First-principles data

We ran PET-MAD-S 1.6+D3(BJ) (machine-learned potential) on H8 Li3 N4 Na1 (No. 5) (pressurized to 1.5 GPa) and found that its softest optical mode frequency at q = 0 (negative if unstable) is -84.95 cm-1.
When Cd1 Se1 Te1 Zn1 (No. 25) (uniaxial strain ε = +1% along [010]) is calculated with HSEsol, the computed band gap is 1.44 eV.